Computed values

At the DSH level, a substitutional Br impurity at the O site (Br_O) (site 3 of 5) in O7Si2Y2 in P2_1/m (1 in every 28 substituted) shows a theoretical widest band gap in the vicinity of the Fermi level of 4.236 eV, a theoretical ε(lowest unoccupied) − ε(highest occupied) of 3.080 eV, a total magnetization of the cell of 1 μB and a largest atomic spin magnetic moment of 0.131 μB. At the optPBE-vdW level, the (11-20) surface of GdNaSe2 in R-3m (film 8.3 angstroms in thickness) (remark: doubtful: it includes the strain energy of another functional's geometry) shows a surface energy per unit area of 0.80 J/m². According to SOGGA, the (11-20) surface of CoCu3Ni4 in P3m1 (film 4.9 angstroms in thickness) has a N(E) within ~0.2 eV of EF of 1.333 states/eV per atom, a near-EF spin polarization of -74.95 % and a largest atomic spin magnetic moment of 1.883 μB. At the r²SCAN+rVV10 level, rhombohedral LaNiO3 shows a N(E) within ~0.4 eV of EF of 0.116 states/eV per atom, a near-EF spin polarization of 92.83 % and a largest atomic spin magnetic moment of 1.006 μB.